- NbSi4C5 (space group I-4m2), neutral Si vacancy (site 2 of 2), 50-atom cell, from the pure elements: r2SCAN+D3(BJ)-ATM (remark: doubtful: it includes the strain energy of another functional's geometry) formation enthalpy 4.05 eV